intermetallic NiPd$_{5}$Zn$_{2}$ [Pbam] / r²SCAN + spin-orbit coupling / MAE/V 0.026 MJ/m³ / anisotropy energy E$_{ani}$ 0.019 meV per magnetic atom
gadolinium bismuth oxide (GdBiO$_{4}$) [C2/c] / r²SCAN + spin-orbit coupling / orbital magnetic moment of gadolinium with spins along [−0.19 0 1] 0.013 μB / m$_{orb}$(Gd) for M ∥ b 0.014 μB
sodium strontium osmium oxide (NaSr$_{3}$OsO$_{6}$) [R$\bar{3}$c], 189Os Mössbauer spectrum / r2SCAN / signed quadrupole coupling constant (QCC) of Os -0.40 mm/s / main component V$_{zz}$ of the EFG tensor at Os -0.56 ×10²¹ V/m² / electric field gradient asymmetry η at the osmium nucleus 0.00
intermetallic Mg$_{4}$IrPdIn$_{2}$ [P$\bar{6}$m2], 193Ir Mössbauer spectrum / r2SCAN / Ir quadrupole splitting -0.35 mm/s / main component V$_{zz}$ of the EFG tensor at Ir -2.30 ×10²¹ V/m² / electric field gradient asymmetry η at the iridium nucleus 0.00
film of NbSe$_{3}$ (001) on rhombohedral GeTe (11$\bar{2}$0) / r²SCAN+rVV10 with HSE06 band edges (remark: this method failed a lab check: a barrier's change between two metals on one substrate) / Φ$_{Bn}$ 0.74 eV / Φ$_{Bp}$ -0.14 eV
MnI2 [P-3m1] / r²SCAN + spin-orbit coupling / orbital moment per Mn atom (M ∥ c) 0.025 μB / orbital moment per I atom (M ∥ c) 0.004 μB / Mn orbital moment for magnetization along the a axis 0.026 μB / I orbital moment for magnetization along the a axis 0.005 μB
actinium copper oxide (Ac$_{2}$Cu$_{2}$O$_{5}$) [C2/m] / r²SCAN shifted to the HSE06 gap / Abbe number V$_{d}$ 5.8
mercury chromium fluoride (HgCrF$_{6}$) [P$\bar{1}$] / r²SCAN+U / calculated band gap 1.04 eV
chalcopyrite BCuS$_{2}$, Mg incorporated on the Cu sublattice ($\mathrm{Mg_{Cu}}$) / HSE06 / transition level (−/+) above E$_{v}$ 2.55 eV / transition level (−/+) below E$_{c}$ 0.21 eV
strontium copper mercury fluoride (SrCuHg$_{2}$F$_{8}$) [P$\bar{1}$] / r²SCAN+U / main component V$_{zz}$ of the EFG tensor at Hg -8.34 ×10²¹ V/m² / electric field gradient asymmetry η at the mercury nucleus 0.49 / Hg quadrupolar coupling magnitude 78.1 MHz / highest-frequency Hg NQR line 40.6 MHz
SiC (111)B [F$\bar{4}$3m]/cubic HfO$_{2}$ (111) interface / r²SCAN+rVV10 / interfacial work of separation 1.27 J m-2 / shortest distance across the interface 1.69 Å / interface dipole 1.97 eV
rubidium dysprosium oxide (RbDyO$_{2}$) [R$\bar{3}$m], Cl incorporated on the O sublattice ($\mathrm{Cl_{O}}$), in the growth environment that most promotes this defect / r²SCAN with HSE06 band edges (remark: further charges may be stable) / formation energy with the Fermi level at midgap 1.57 eV
Sr2AuF6 [Cmce] / r2SCAN / Au quadrupolar coupling magnitude 27.4 MHz / highest-frequency Au NQR line 14.4 MHz
Ca3Al2Si3O12 [Ia-3d], at 300 K / r2SCAN / phonon frequency below which 50% of the heat is carried for a grain size of 100 nm 124 cm-1 / phonon frequency below which 90% of the heat is carried for a grain size of 100 nm 283 cm-1
sodium copper fluoride (NaCu$_{3}$F$_{8}$) [C2/m] / r2SCAN / d$_{NN}$(Cu–F) 1.91 Å / d$_{NN}$(Na–F) 2.23 Å
intermetallic GaAlBi$_{2}$ [R3m] / r²SCAN+rVV10 / Fermi-level DOS including spin-orbit effects 0.05 per eV per atom